[r²SCAN] underdense amorphous InGaZnO4 of density 5.53 g/cm³, O atom (neighbours Ga at 1.93 Å (which has 4 O), Zn at 2.01 Å (4 O), Zn at 2.08 Å (4 O), In at 2.18 Å (5 O); 2.56 Å from the defect) at an O vacancy holding two H (charge 0; as two H on metals; the missing O was bonded to 3 In and 1 Ga; nearest metals Ga at 1.9 Å, In at 2.3 Å, In at 2.4 Å, In at 2.8 Å and In at 3.6 Å) (remark: such values missed their lab check; a learned potential made the glass; includes a lasting rearrangement of the glass; the sign means little, as η is near 1): ¹⁷O quadrupole coupling C_Q (eQV_zz/h) = -2.35 MHz, quadrupolar asymmetry = 0.94
[HSE06 on r2SCAN geometries] non-crystalline In–Ga–Zn oxide with [In]:[Ga]:[Zn] = 2:1:1, O atom (bonded to 2 In and 2 Zn; 2.99 Å from the defect) at interstitial H (charge -1; as a hydroxyl; nearest metals In at 2.6 Å, In at 2.7 Å, Zn at 2.8 Å, Ga at 2.8 Å and Zn at 3.2 Å) (remark: such values missed their lab check; a learned potential made the glass; it may ionize in a larger cell; metals trap two of the electrons, and in HSE06 such forms are almost never as stable as charge +1): ¹⁷O quadrupole coupling C_Q (eQV_zz/h) = 2.07 MHz
[LAK on r2SCAN geometries] non-crystalline In–Ga–Zn oxide with [In]:[Ga]:[Zn] = 1:3:2, O atom (bonded to 1 Ga and 2 Zn; 3.70 Å from the defect) at an O vacancy holding one H (charge +1; as H on metal; the missing O was bonded to 2 Ga and 1 Zn; nearest metals Ga at 1.7 Å, Zn at 1.9 Å, Ga at 2.1 Å, Ga at 2.9 Å and In at 3.5 Å) (remark: such values missed their lab check; a learned potential made the glass): ¹⁷O quadrupole coupling C_Q (eQV_zz/h) = 4.01 MHz
[LAK on r2SCAN geometries] non-crystalline In–Ga–Zn oxide with [In]:[Ga]:[Zn] = 4:2:3, O atom (bonded to 2 In, 1 Ga and 1 Zn; to 1 In, 1 Ga and 1 Zn without the defect; 3.80 Å from the defect) at an O vacancy holding one H (charge -1; as H on metal; the missing O was bonded to 3 In and 1 Zn; nearest metals In at 2.2 Å, In at 2.2 Å, Zn at 2.3 Å, In at 2.3 Å and Ga at 3.2 Å) (remark: such values missed their lab check; a learned potential made the glass; it may ionize in a larger cell; metals trap two of the electrons, and in HSE06 such forms are almost never as stable as charge +1): ¹⁷O quadrupole coupling C_Q (eQV_zz/h) = -2.56 MHz
[r²SCAN] amorphous oxide of Ga and Zn in the atomic ratio 1:1, O atom (bonded to 2 Ga and 1 Zn; 2.73 Å from the defect) (the lower in coupling of 2 such) at an O vacancy holding two H (charge 0; as two H on metals; the missing O was bonded to 2 Ga and 2 Zn; nearest metals Ga at 1.9 Å, Zn at 2.3 Å, Zn at 2.7 Å, Zn at 3.0 Å and Ga at 3.0 Å) (remark: such values missed their lab check; a learned potential made the glass): ¹⁷O quadrupole coupling C_Q (eQV_zz/h) = -5.10 MHz, quadrupolar asymmetry = 0.74
[r2SCAN with semicore states] amorphous In-Zn oxide (In:Zn = 1:3), O atom (bonded to 1 In and 3 Zn at 1.92 to 2.13 Å), defect-free, quenched sample 1 (remark: such values missed their lab check; a learned potential made the glass): ¹⁷O quadrupole coupling C_Q (eQV_zz/h) = -2.94 MHz
[LAK on r2SCAN geometries] amorphous In-Ga-Zn oxide (In:Ga:Zn = 1:1:4), O atom (bonded to 1 In, 1 Ga and 2 Zn at 1.86 to 2.23 Å), defect-free, quenched sample 3 (remark: such values missed their lab check; a learned potential made the glass): ¹⁷O quadrupole coupling C_Q (eQV_zz/h) = 3.45 MHz